{"formula": "HF adsorbed on a free sheet of graphene", "case": "coverage 0.77 per nm², intact", "xc": "r2SCAN+rVV10", "shortest nonbonded distance from adsorbate H to surface C [Å]": 2.17, "largest change in F-H bond length on adsorption [Å]": 0.006}